Simulation summary

* zinc-blende GaP: r2SCAN + 3- and 4-phonon and isotope scattering (remark: not checked against measurements) mean phonon relaxation rate 1/τ (T = 300 K, f = 0.5 THz) 0.75 ns⁻¹, mean phonon relaxation rate 1/τ (T = 300 K, f = 1 THz) 6.1 ns⁻¹, mean phonon relaxation rate 1/τ (T = 300 K, f = 1.5 THz) 3.7 ns⁻¹, mean phonon relaxation rate 1/τ (T = 300 K, f = 2 THz) 3.9 ns⁻¹, mean phonon relaxation rate 1/τ (T = 300 K, f = 3 THz) 28 ns⁻¹
* c-In₂O₃: HSE06 (partly with r2SCAN force constants) + 3- and 4-phonon and isotope scattering (remark: not checked against measurements) mean phonon relaxation rate 1/τ (T = 300 K, f = 0.5 THz) 2.1 ns⁻¹, mean phonon relaxation rate 1/τ (T = 300 K, f = 1 THz) 14 ns⁻¹, mean phonon relaxation rate 1/τ (T = 300 K, f = 1.5 THz) 31 ns⁻¹, mean phonon relaxation rate 1/τ (T = 300 K, f = 2 THz) 56 ns⁻¹, mean phonon relaxation rate 1/τ (T = 300 K, f = 3 THz) 120 ns⁻¹, mean phonon relaxation rate 1/τ (T = 300 K, f = 4 THz) 210 ns⁻¹
* rutile SnO₂ (P4₂/mnm, tetragonal): PBEsol (partly with r2SCAN force constants) + 3- and 4-phonon and isotope scattering (remark: not checked against measurements) mean phonon relaxation rate 1/τ (T = 300 K, f = 1.5 THz) 19 ns⁻¹, mean phonon relaxation rate 1/τ (T = 300 K, f = 2 THz) 33 ns⁻¹, mean phonon relaxation rate 1/τ (T = 300 K, f = 3 THz) 65 ns⁻¹, mean phonon relaxation rate 1/τ (T = 300 K, f = 4 THz) 110 ns⁻¹, mean phonon relaxation rate 1/τ (T = 300 K, f = 6 THz) 170 ns⁻¹, mean phonon relaxation rate 1/τ (T = 300 K, f = 8 THz) 310 ns⁻¹
* wurtzite InN (P6₃mc, hexagonal): r2SCAN + 3- and 4-phonon and isotope scattering (remark: not checked against measurements) mean phonon relaxation rate 1/τ (T = 300 K, f = 0.5 THz) 1.6 ns⁻¹, mean phonon relaxation rate 1/τ (T = 300 K, f = 1 THz) 2.9 ns⁻¹, mean phonon relaxation rate 1/τ (T = 300 K, f = 1.5 THz) 5.3 ns⁻¹, mean phonon relaxation rate 1/τ (T = 300 K, f = 2 THz) 11 ns⁻¹, mean phonon relaxation rate 1/τ (T = 300 K, f = 3 THz) 38 ns⁻¹, mean phonon relaxation rate 1/τ (T = 300 K, f = 4 THz) 25 ns⁻¹